First-principles data

We ran MACE-MPA-0 (machine-learned potential) on Li2SrTaNbO7 (space group Cmmm) and found that its volume is 12.4 Å³ per atom.